DFT results

[r2SCAN+rVV10 on r2SCAN geometries] germanium interstitial in hydrogenated silicon nitride glass (SiN:H), 20 at.% hydrogen, averaged over cells with only the lowest-energy site of each counted (remark: not checked against measurements; the glass is a bond-switching model; the guest binds to a flaw of the glass in some cells; a charge between them is left out, as it didn't stay on the guest; inside a band): (4+/2+) charge transition level above the VBM = -0.67 eV
[r2SCAN+rVV10 with HSE06 band edges] 2H-molybdenum(IV) sulfide, Br atom occupying a S lattice site, atoms exchanged with reservoirs of the pure elements (remark: not checked against measurements): defect formation energy with E_F halfway between the VBM and CBM = 1.50 eV, preferred defect charge q with the electron chemical potential at mid-gap = 1 e